r2SCAN+D3(BJ)-ATM gives the Au_Ag defect in RbLiAg2Br4 (I222) (1 in every 8 substituted) a calculated widest band gap in the vicinity of the Fermi level of 2.030 eV and a calculated HOMO-LUMO energy gap ΔE_HL of 2.030 eV.